an O vacancy near the interface of orthorhombic HfO2(100) on amorphous SiO2, 5.7 Å into the amorphous SiO2 from interface 1, at a site bonded to 2 Si; TASK (remark: one site in one model; includes a wider rearrangement of the stack; not converged with the cell's size; the same calculation in HSE06 missed its lab check); CTL (0/-2) relative to the o-HfO₂ VBM: 4.64 eV